Simulation summary

RPBE on r2SCAN geometries predicts that the recoil ejection of S from the surface of initially bare Mo(100), then modified (added S: 15.2 per nm²) (kick along the outward normal to the S atom, which has 3 S-Mo bonds to the surface and is outermost, 0.79 nm² cell at 0 K) (remark: the same calculation in r2SCAN missed its lab check on differences between elements' cohesive energies) has an unrelaxed removal energy of neutral S (all atoms fixed) of 5.41 eV.
RPBE on r2SCAN geometries gives the recoil ejection of Si from the surface of reconstructed clean β-Si3N4(0001) (Si bonded to 4 N atoms of the slab and 0.61 Å lower than the highest atom, initial velocity along the outward normal, 1.50 nm² supercell, T = 0 K) (remark: not checked against measurements) an unrelaxed removal energy of neutral Si (all atoms fixed) of 13.43 eV.
RPBE on r2SCAN geometries predicts that the recoil ejection of Mo from the surface of monolayer MoS2 with O substituting for S at 8.6 per nm² (Mo launched straight out along the surface normal, 3×Mo-S + 3×Mo-O bonds, 1.63 Å under the highest atom, A = 1.40 nm², T = 0 K) (remark: not checked against measurements) has an unrelaxed removal energy of neutral Mo (all atoms fixed) of 12.52 eV.
RPBE on r2SCAN geometries gives the recoil ejection of Al from the surface of (111) surface of aluminum, initially bare, with 4.8 oxygen atoms added per square nanometer (kick along the outward normal to Al, 8 Al-Al and 2 Al-O bonds to the surface, 0.70 Å below the highest atom, 0.83 nm² cell at 0 K) (remark: the same calculation in r2SCAN missed its lab check on differences between elements' cohesive energies) an unrelaxed removal energy of neutral Al (all atoms fixed) of 5.17 eV.
HSE06 on r2SCAN geometries gives the recoil ejection of HfCl from the surface of aminated monoclinic HfO2(001), with 3.8 bridging NH2 and 3.8 bridging OH per nm², then modified (added HCl: 1.9 per nm²) (HfCl with its shared ligands kicked outward normal to the surface, its Hf bonded to 6 surface O atoms and its Cl atoms making 1 bonds to surface Hf, Hf 3.18 Å under the uppermost atom, 1.06 nm², 0 K) (remark: not checked against measurements) an unrelaxed removal energy of neutral HfCl (all atoms fixed) of 22.25 eV.
PBEsol on r2SCAN geometries gives the recoil ejection of WH from the surface of (110) surface of tungsten, initially bare, with 3.5 hydrogen atoms added per square nanometer (kick along the outward normal to the group WH as a whole with ligands that it shared with its neighbours, which has 10 W-W and 2 H-W bonds to the surface and whose W lies 1.06 Å below the highest atom, 0.85 nm² cell at 0 K) (remark: the same calculation in r2SCAN missed its lab check on differences between elements' cohesive energies) an unrelaxed removal energy of neutral WH (all atoms fixed) of 12.27 eV.
r2SCAN+rVV10 on r2SCAN geometries gives the recoil ejection of Mg from the surface of hydroxylated MgO(111), with 13.1 bridging OH per nm² (kick along the outward normal to the Mg atom, which has 6 Mg-O bonds to the surface and lies 2.02 Å below the highest atom, 0.91 nm² cell at 0 K) (remark: not checked against measurements) an unrelaxed removal energy of neutral Mg (all atoms fixed) of 12.32 eV.
RPBE on r2SCAN geometries gives the recoil ejection of Si from the surface of bare Si(111), with adatoms and rest atoms (2×2) (kick along the outward normal to the Si atom, which has 4 Si-Si bonds to the surface and is outermost, 1.54 nm² cell at 0 K) (remark: the same calculation in r2SCAN missed its lab check on differences between elements' cohesive energies) an unrelaxed removal energy of neutral Si (all atoms fixed) of 5.61 eV.